Simulation summary

the study of adsorption in HSE06+D4 (starting from r²SCAN's structures) predicts that the (010) surface of Cs2NiSb2 (Cmcm) has a HSE06-D4 adsorption energy of CO of -0.25 eV.